Computed values

crystal & space group & system & method & remark & result \\
\hline
MoWSi$_4$ & Cmmm & neutral missing tungsten atom, relative to the pure elements, supercell of 48 atoms & PET-OMat-S (machine-learned potential) & - & formation energy 3.60 eV \\
δ-TiH$_2$ & - & tin incorporated on the titanium sublattice, 1/16 substitution & r2SCAN meta-GGA & - & lattice constant a 4.452 Å; mean distance from the doped site to its 8 nearest neighbours 2.579 Å; change in volume per atom 2.909 % \\
InBi & F-43m & (110) surface, 9.7 Å film & DFT (PBE) & - & electron affinity 3.98 eV \\
SnGeSi$_{14}$ & P$\bar{4}$2m & neutral missing silicon atom (site 5 of 5), relative to the pure elements, supercell of 32 atoms & DFT (PBE) & doubtful: it includes the strain energy of another functional's geometry & formation energy 2.97 eV \\